compound; space group; case; theory; separation of the indium–phosphorus neighbours most extended by the load when sheared to 17.5% strain [Å]; separation of the indium–phosphorus neighbours most extended by the load when sheared to 21% strain [Å]; separation of the indium–phosphorus neighbours most extended by the load when sheared to 24.5% strain [Å]; separation of the indium–phosphorus neighbours most extended by the load when sheared to 28% strain [Å]; separation of the indium–phosphorus neighbours most extended by the load when sheared to 31.5% strain [Å]; separation of the indium–phosphorus neighbours most extended by the load when sheared to 35% strain [Å]
cubic indium phosphide; F-43m, #216; (111)[11-2] shear with a fixed superimposed hydrostatic pressure of 4 GPa, other stresses relaxed to their hydrostatic values, stress and strain in excess of the hydrostatic preload; r2SCAN meta-GGA; 2.534; 2.539; 2.544; 2.550; 2.557; 2.563